{"compound": "NH2/NH-terminated β-Si3N4(0001) (6.0 NH2/nm², 6.0 NH/nm²)", "system": "etch step (*N)2(*NH)Si(OH) + HCl(g) → (*N)2(*NH)SiCl + H2O(g) (HCl replacing OH), 1.50 nm² cell", "method": "transition-state theory on RPBE//r2SCAN+rVV10", "remark": "r2SCAN+rVV10 missed its lab check on barriers; a higher saddle may lie on the way", "log10(r/s⁻¹) for barrier crossing per vacant site from the gas at 1 Torr and 250 °C": -16.8, "log10(r/s⁻¹) for barrier crossing per vacant site from the gas at 1 Torr and 600 °C": -8.9}
{"compound": "α-cristobalite SiO2(101) with single silanols (one OH per surface Si) at 4.9 per nm²", "system": "reaction O-SnMe(NMe2)2* + O3 → O-Sn(NMe2)2(OOOMe)* (oxidant's insertion; following O-H* + SnMe(NMe2)3 → O-SnMe(NMe2)2* + HNMe2; the grafted Sn is bonded to one O of the surface), 1.63 nm² cell", "method": "transition-state theory on r2SCAN+rVV10", "remark": "not checked against measurements; a spin crossing wasn't calculated; a structure isn't fully relaxed; its electronic state is in doubt; one determinant describes ozone poorly", "log10(rate/s⁻¹) per free site from the gas at 1 Torr, 300 °C": 3.4, "log10(rate/s⁻¹) per free site from the gas at 1 Torr, 400 °C": 3.2}
{"compound": "bilayer-stepped 4H-SiC(0001):H surface", "system": "reaction AlCH3(g) + H* → AlH(CH3)* (insertion in a surface bond) at a surface C atom at a step's edge, 2.62 nm² cell", "method": "transition-state theory on RPBE//r2SCAN+rVV10", "remark": "not checked against measurements; a barrierless path may exist", "log10(rate/s⁻¹) per free site from the gas at 1 Torr, 1100 °C": -1.3, "log10(rate/s⁻¹) per free site from the gas at 1 Torr, 1350 °C": -0.5, "log10(rate/s⁻¹) per free site from the gas at 1 Torr, 1600 °C": 0.2}
{"compound": "HfF4(100) surface", "system": "ligand transfer F* + SnCl4 → Cl* + SnFCl3, which hands Cl to a top Hf atom (originally bonded to 6 F), 1.52 nm² cell", "method": "transition-state theory on ωB97M-V//r2SCAN+rVV10", "remark": "r2SCAN+rVV10 missed its lab check on barriers; a higher saddle may lie on the way; the products lie above the transition state", "log10(rate/s⁻¹) per free site, from the gas at 1 Torr and 150 °C": 3.1, "log10(rate/s⁻¹) per free site, from the gas at 1 Torr and 250 °C": 2.5, "log10(rate/s⁻¹) per free site, from the gas at 1 Torr and 350 °C": 2.1, "log10(k/s⁻¹) from the adsorbed state at 150 °C": 6.6, "log10(k/s⁻¹) from the adsorbed state at 250 °C": 7.7, "log10(k/s⁻¹) from the adsorbed state at 350 °C": 8.3}